compound	symmetry	case	theory	calculated min. direct gap [eV]
trigonal Ga2B4As3Sb3	P3m1, trigonal	+2% (0001) biaxial strain, out-of-plane dimension fixed	r²SCAN	0.205
tetragonal LaSi2NbO8	I-4m2, tetragonal	-	TM	2.435
monoclinic LaY3Pd4O10	Pm, monoclinic	(001) plane strained biaxially by -1.2%	HSE06	3.103
monoclinic Bi4Te4SeS	P2/m, monoclinic	-	LDA (VWN)	0.230
rhombohedral CdCN2	R-3m, rhombohedral	(11-20) plane strained biaxially by -0.8%	DD-RSH-CAM	4.434
rhombohedral CdZn3S2Se2	R3m, rhombohedral	keeping the MgZn3S2Se2 lattice	GW (G0W0@HSE06)	2.313
monoclinic Cs2SrGe2Se2S2	C2/m, monoclinic	-	mBJ	1.340
monoclinic Mg2NbN3	C2/c, monoclinic	-	PBEsol	1.996